Computed values

Crystal, Space group, Functional, Remark, Relative total energy (Pmn21 phase taken as zero) [meV atom⁻¹]
HGaO2, "P213, No. 198", LDA, doubtful: it includes the strain energy of another functional's geometry, 76.59